Simulation summary

## Rh₉TaSc₂ (P4/mmm, no. 123)
r2SCAN meta-GGA results
distance between nearest rhodium atoms: 2.70 Å
Ta–Rh nearest-neighbor distance: 2.70 Å
Sc–Rh nearest-neighbor distance: 2.75 Å

## Ba₆Ge₂ON (P2₁/c, no. 14)
r2SCAN+rVV10 results
Ba–N nearest-neighbor distance: 2.71 Å
Ba–O nearest-neighbor distance: 2.74 Å
Ba–Ge nearest-neighbor distance: 3.34 Å

## CuRuSc₂ (Fm3̄m, no. 225)
r2SCAN meta-GGA results
Sc–Cu nearest-neighbor distance: 2.78 Å
Sc–Ru nearest-neighbor distance: 2.78 Å

## IrRh₅Nb₆ (Immm, no. 71)
r2SCAN meta-GGA results
Nb–Rh nearest-neighbor distance: 2.78 Å
Nb–Ir nearest-neighbor distance: 2.79 Å

## GaRhNb (P6̄2m, no. 189)
r2SCAN meta-GGA results
Rh–Ga nearest-neighbor distance: 2.62 Å
Nb–Rh nearest-neighbor distance: 2.71 Å

## NpO₂(NO₃)₂·3H₂O (P1̄, no. 2)
r2SCAN+rVV10 results
H–O nearest-neighbor distance: 0.97 Å
N–O nearest-neighbor distance: 1.21 Å
Np–O nearest-neighbor distance: 1.75 Å

## Pt₅Ge₂ (P4/mmm, no. 123)
r2SCAN meta-GGA results
Pt–Ge nearest-neighbor distance: 2.52 Å

## NpCeBa₂S₆ (P2₁/c, no. 14)
r2SCAN+rVV10 results
Np–S nearest-neighbor distance: 2.66 Å
Ce–S nearest-neighbor distance: 2.69 Å
Ba–S nearest-neighbor distance: 3.15 Å

## BaAg5In7 (Imm2)
r2SCAN meta-GGA results
Ag–In nearest-neighbor distance: 2.88 Å
distance between nearest silver atoms: 2.91 Å
distance between nearest indium atoms: 3.00 Å
Ba–In nearest-neighbor distance: 3.48 Å

## NpSe₂S (P2₁/m, no. 11)
r2SCAN+rVV10 results
distance between nearest selenium atoms: 2.33 Å
Np–S nearest-neighbor distance: 2.75 Å

## KCuH₂Se₂O₆Cl (P2/c, no. 13)
r2SCAN meta-GGA results
H–O nearest-neighbor distance: 1.00 Å
Se–O nearest-neighbor distance: 1.70 Å
Cu–O nearest-neighbor distance: 1.96 Å
Cu–Cl nearest-neighbor distance: 2.62 Å
K–O nearest-neighbor distance: 2.77 Å

## Sr6RhIr (C2/m)
r2SCAN+rVV10 results
Sr–Ir nearest-neighbor distance: 2.93 Å
Sr–Rh nearest-neighbor distance: 2.94 Å

## Sc12Fe6Zn (Im-3)
r2SCAN meta-GGA results
distance between nearest iron atoms: 2.16 Å
Sc–Fe nearest-neighbor distance: 2.56 Å
Sc–Zn nearest-neighbor distance: 3.14 Å

## CaKSbI₆ (P312, no. 149)
r2SCAN+rVV10 results
Sb–I nearest-neighbor distance: 3.03 Å
Ca–I nearest-neighbor distance: 3.11 Å
K–I nearest-neighbor distance: 3.45 Å

## Cu₂PbCaF₈ (I4̄, no. 82)
r2SCAN meta-GGA results
Cu–F nearest-neighbor distance: 1.89 Å
Ca–F nearest-neighbor distance: 2.32 Å
Pb–F nearest-neighbor distance: 2.48 Å

## NaAgTcF6 (P-31c)
r2SCAN meta-GGA results
Tc–F nearest-neighbor distance: 1.95 Å
Na–F nearest-neighbor distance: 2.29 Å
Ag–F nearest-neighbor distance: 2.45 Å